First-principles data

| Compound | Space group | Case | measured | Theory | Result |
|---|---|---|---|---|---|
| stannite-type Cu2GeS4Zn | - | uniaxially strained by +2.4% along [001], zero transverse strain | unstrained Cu2GeS4Zn (stannite, I-42m): band gap = 2.25 eV (300 K, direct) | HSE06 | calculated lowest direct band-gap energy E<sub>dir</sub> 1.638 eV; elastic strain energy 3.452 meV/atom; tension-positive uniaxial stress 2.407 GPa |
| KTlS | P3m1 | - | - | GW (G0W0@HSE06) | calculated lowest direct band-gap energy E<sub>dir</sub> 2.829 eV |
| SiSe2 | P3221 | - | - | r2SCAN | calculated lowest direct band-gap energy E<sub>dir</sub> 2.190 eV |
| SrAl<sub>4</sub>S<sub>7</sub> | C2/c | -2% strain applied along the [010] axis | - | DD-RSH-CAM | calculated lowest direct band-gap energy E<sub>dir</sub> 4.777 eV |
| orthorhombic Br2Cl2Cs2Pt | Pmm2 | (001) biaxial strain, ε = -2% | - | rev-vdW-DF2 | calculated lowest direct band-gap energy E<sub>dir</sub> 1.560 eV |
| Cu<sub>2</sub>Al<sub>2</sub>SeS<sub>3</sub> | C2 | +2% strain applied along the [010] axis | - | BLYP | calculated lowest direct band-gap energy E<sub>dir</sub> 1.609 eV |
| GeSb2Te4 | R3m | +2% biaxial strain in the (0001) plane, other dimensions held | - | HSE06 | calculated lowest direct band-gap energy E<sub>dir</sub> 0.433 eV |
| In6NP4As | P3m1 | at 1 GPa | - | r2SCAN50 | calculated lowest direct band-gap energy E<sub>dir</sub> 1.982 eV |